Calculated properties

At the DFT-r2SCAN level, N3ScTi5 (100) (space group C2/m) shows a specific surface energy of 1.68 J/m^2.
At the DFT-r2SCAN level, OTi3 (11-23) (space group P-31c) shows a specific surface energy of 2.13 J/m^2.
According to DFT-r2SCAN, B2Ru3 (10-10) (space group P6_3/mmc) has a specific surface energy of 2.84 J/m^2.
According to DFT-r2SCAN, BIrMn (170) (space group Cmcm) has a specific surface energy of 2.37 J/m^2.
According to DFT-r2SCAN, the (010) surface of TiNiRh2 (space group Cmcm) has a specific surface energy of 2.35 J/m^2.
According to r2SCAN+rVV10, Bi2MgTe4 (001) (space group C2/m) has a specific surface energy of 0.39 J/m^2.
At the r2SCAN+rVV10 level, Cu2S4SiSr (001) (space group I-42m) shows a specific surface energy of 0.50 J/m^2.
According to r2SCAN+rVV10, Ag4BaS8Si2Sr (100) (space group P222) has a specific surface energy of 0.50 J/m^2.